Crystal & Case & Method & Remark & Mean energy of the majority-spin Cu d level in the valence band above the valence band edge [eV] & Bottom of the majority-spin Cu d level in the valence band (above the valence band edge) [eV] & Maximum energy of the majority-spin Cu d level in the valence band, relative to the valence band maximum [eV] & Majority-spin Cu d-level occupancy in the VB [%] & Share on Cu of the majority-spin Cu d level in the valence band [%] \\
\hline
heavily doped CdTe (F-43m) with 3.12% substitution of Cd by Cu ([Cu] = 4.5×10²⁰ cm⁻³) & periodic dopant array, charge state q = 0, cell fixed to the undoped r2SCAN+rVV10 lattice, no SOC & TASK on r2SCAN geometries & not checked against measurements & -0.35 & -0.58 & -0.30 & 100 & 29 \\